SnPb2Mg3Se6 (C2/m) by PBE (remark: doubtful) → static relative permittivity 63.9
tetragonal Ta2Si (tantalum silicide) (I4/mcm), (100) slab, thickness t = 9.2 Å by PBE → work function Φ 3.78 eV
trigonal Al4Se3S (P3m1), cadmium-on-aluminum substitution (CdAl) (site 3 of 4), substitution level 1/16 by r2SCAN+D3(BJ) → unit cell dimension a 3.729 Å, lattice constant c 16.12 Å, average bond length at the dopant site (4 nearest neighbors) 2.611 Å, relative change in volume per atom 0.360 %
tetragonal YZnAsO (P4/nmm), (100) slab, thickness t = 7.9 Å by LDA → electron affinity χ 2.97 eV
rhombohedral NaInSe2 (sodium indium selenide) (R-3m), (11-20) slab, thickness t = 4.0 Å by PBEsol → surface energy 0.25 J/m2
orthorhombic WMoTe4 (tungsten molybdenum telluride) (Pmma), nanosheet, layer number N = 1 by LDA → E_vac − E_VBM 5.06 eV
monoclinic Li3AuH4O4 (Cm), nanosheet, 2-layer slab by rSCAN (remark: doubtful) → electron affinity χ 3.65 eV
hexagonal MoVS2Se2 (P-6m2), neutral interstitial hydrogen (H_{i}), relative to the pure elements, supercell of 24 atoms by LDA (remark: doubtful: it includes the strain energy of another functional's geometry) → formation energy -0.46 eV